Computed values

ordered Sn$_{0.25}$Ge$_{0.125}$Si$_{0.625}$ (Cm), uniaxial [001] strain of +1.6% | PET-OMat-S (machine-learned potential) | mean atomic volume 24.4 Å^3/atom